Calculated properties

When a Ga atom (bonded to 4 O; 3.98 Å from the defect) at interstitial H (charge -1; as a hydroxyl; nearest metals Zn at 2.4 Å, Zn at 2.5 Å, Zn at 2.6 Å, In at 3.1 Å and Ga at 3.3 Å) in InGaZnO4 in a low-density amorphous state at 5.24 g/cm³ is calculated with LAK on r2SCAN geometries (remark: such values missed their lab check; a learned potential made the glass; metals trap two of the electrons, and in HSE06 such forms are almost never as stable as charge +1; includes a lasting rearrangement of the glass), the ⁷¹Ga NMR quadrupolar coupling parameter C_Q is 22.8 MHz.